[r2SCAN] InAlP2 (P-4m2) with S on 1.56% of the P sites (3.4×10²⁰ cm⁻³), ordered alloy, periodic array of neutral dopants, at the undoped r2SCAN lattice, no spin-orbit coupling (remark: not checked against measurements): energy of the conduction valley at 0.21 of the way from Γ to Z relative to the band edge in the undoped host = 0.133 eV, Δ(E_valley − E_CBM) on doping for the conduction valley at fraction 0.21 from Γ toward Z = -0.007 eV, conduction valley energy at R relative to the CB edge, undoped host = 0.264 eV, doping-induced change in the energy of the R-point electron valley above the conduction band edge = 0.000 eV
[TASK on r2SCAN geometries] P4̅m2 InAlP₂ with Ge at 1.4×10²¹ cm⁻³ on 6.25% of P sites, ordered alloy, periodic dopants in charge state q = 0, undoped lattice parameters from r2SCAN, w/o SOC (remark: not checked against measurements; its carriers are neither clearly free nor bound): energy of the conduction valley at 0.21 of the way from Γ to Z relative to the band edge in the undoped host = 0.113 eV, Δ(E_valley − E_CBM) on doping for the conduction valley at fraction 0.21 from Γ toward Z = 0.007 eV, conduction valley energy at R relative to the CB edge, undoped host = 0.117 eV, doping-induced change in the energy of the R-point electron valley above the conduction band edge = 0.022 eV
[r2SCAN] InAlP₂(P-4m2):Ge_P 3.12%, 6.8×10²⁰ cm⁻³, ordered alloy, periodic dopants in charge state q = 0, undoped lattice parameters from r2SCAN, w/o SOC (remark: not checked against measurements): energy of the conduction valley at 0.21 of the way from Γ to Z relative to the band edge in the undoped host = 0.134 eV, Δ(E_valley − E_CBM) on doping for the conduction valley at fraction 0.21 from Γ toward Z = 0.003 eV, conduction valley energy at R relative to the CB edge, undoped host = 0.267 eV, doping-induced change in the energy of the R-point electron valley above the conduction band edge = 0.001 eV